First-principles data

initially bare Al(100), then modified (added Cl: 6.3 per nm²), recoil ejection of AlCl2 from the surface, kick along the outward normal to the group AlCl2 as a whole, which has 2 Al-Cl bonds to the surface and whose Al lies 1.81 Å below the highest atom, 1.27 nm² cell at 0 K, one trajectory after a recoil of 2.807 eV, the departing fragment being the kicked atoms with any ligands that hung on them, less any that have broken away
functional: r2SCAN molecular dynamics
perpendicular kinetic energy of the ejecting fragment, t = 23.28 fs: 2.17 eV
perpendicular kinetic energy of the ejecting fragment, t = 50.49 fs: 1.05 eV
perpendicular kinetic energy of the ejecting fragment, t = 97.24 fs: 0.47 eV
perpendicular kinetic energy of the ejecting fragment, t = 186.84 fs: 0.10 eV
perpendicular kinetic energy of the ejecting fragment, t = 330.98 fs: 0.08 eV

monoclinic HfO2(-111), initially bare, with O replaced by 2 Cl at 5.3 per nm², recoil ejection of HfCl2 from the surface, outward-normal kick to the whole HfCl2 group incl. shared ligands, 4 Hf-O and 2 Cl-Hf bonds to the surface, Hf 5.73 Å below the highest atom, 1.31 nm² cell, 0 K, one trajectory, 19.99 eV recoil, departing fragment = kicked atoms plus ligands that stayed on them, minus any that broke away
functional: r2SCAN molecular dynamics
remark: may be off, as the trajectory didn't conserve energy well
perpendicular kinetic energy of the ejecting fragment, t = 363.38 fs: 1.77 eV
perpendicular kinetic energy of the ejecting fragment, t = 404.12 fs: 1.64 eV
perpendicular kinetic energy of the ejecting fragment, t = 448.19 fs: 1.68 eV
perpendicular kinetic energy of the ejecting fragment, t = 492.64 fs: 1.61 eV

Mo(110), with half a layer of O in threefold hollows (2×1), then modified (added F: 7.2 per nm²), recoil ejection of MoO from the surface, kick along the outward normal to the group MoO as a whole with ligands that it shared with its neighbours, which has 10 Mo-Mo, 1 Mo-F, 1 Mo-O and 2 O-Mo bonds to the surface and whose Mo lies 1.42 Å below the highest atom, 1.12 nm² cell at 0 K, one trajectory after a recoil of 15.35 eV, the departing fragment being the kicked atoms with any ligands that hung on them, less any that have broken away
functional: r2SCAN molecular dynamics
perpendicular kinetic energy of the ejecting fragment, t = 106.93 fs: 2.25 eV
perpendicular kinetic energy of the ejecting fragment, t = 135.6 fs: 1.45 eV
perpendicular kinetic energy of the ejecting fragment, t = 167.26 fs: 1.31 eV
perpendicular kinetic energy of the ejecting fragment, t = 206.31 fs: 0.86 eV